- AgAlGeO4 (I-4), biaxially strained by +1.2% in the (001) plane: r2SCAN a-axis lattice constant 5.148 Å, c 22.85 Å, density 4.467 g/cm³, average nearest-neighbor distance 1.822 Å, smallest first-neighbour distance of aluminum 1.739 Å, longest Al–neighbour distance in the first coordination sphere 1.789 Å
- Ni7Ag2 (P-62m), lattice fixed to that of Ni7Cu2: HSE06 magnetic moment per atom 0.6 μB per atom
- DyCuOSe (P4/nmm), biaxially strained by -1.5% in the (100) plane: mBEEF magnetic moment per atom 1.2 μB per atom
- Ag2AlBO4 (I-4): vdW-DF2 V/N 12 Å³/atom